First-principles data

Ba2AgIn2 (space group C2/m)
functional: GGA-PBEsol
density of states within about 0.4 eV of the Fermi level: 0.590 states/eV per atom

Y8C3NS4 (space group R-3m), neutral C-site vacancy, cell size N_atoms = 32
functional: HSE12
density of states within about 0.4 eV of the Fermi level: 0.211 states/eV per atom

ordered Ir2Te1.25S1.75 (space group P1)
functional: GGA-PBEsol
energy of mixing from Ir2S3 and Ir2Te3 in the Pbcn structure: 200.4 meV/atom

Zr2VCo2Cu (space group C2/m)
functional: HSE
volume: 14 Å³ per atom

Ti3Nb2Ru5 (space group P4/mmm)
functional: GGA-PBEsol
volume: 15 Å³ per atom

KYRuH6 (space group F-43m)
functional: r²SCAN
lattice constant a: 7.286 Å

Fe5Co6Si (space group Immm), (001) facet, slab thickness = 5.9 Å
functional: PBEsol+SOC
net magnetic moment: 1.8 μB per atom

ordered LaNiGe0.5Si0.5 (space group P-6m2), (11-20) facet, slab thickness = 4.1 Å
functional: HSE
density of states within about 0.2 eV of the Fermi level: 0.711 states/eV per atom

Li5AlS4 (space group P21/m), Mg incorporated on the Al sublattice, 1 out of 4
functional: PET-OMat-S+D3(BJ) (machine-learned potential)
substitution energy: 0.6 eV

Sc2NiCu6 (space group C2/m), (100) facet, slab thickness = 10.9 Å
functional: r²SCAN+rVV10
work function: 4.5 eV

SmCo2Ge2 (space group I4/mmm)
functional: PBEsol+SOC
density of states within about 0.2 eV of the Fermi level: 2.059 states/eV per atom
largest spin moment on one atom: 5.324 μB
largest orbital moment on one atom, in size: 1.794 μB

ScSCl (space group Pmmn)
functional: GW (G0W0 from r²SCAN)
calculated smallest direct gap: 3.875 eV